compound  case  theory  remark  largest harmonic vibrational wavenumber with only the defect atoms free to move [cm^-1]  q_Bader of that N [e]
N occupying the oxygen site in amorphous 3:2:1 In-Ga-Zn oxide  charge -1, as a nitride ion, with N bonded to Ga at 1.85 Å, Zn at 1.96 Å, Zn at 1.97 Å, In at 2.06 Å  r²SCAN  a learned potential made the glass  748  -1.54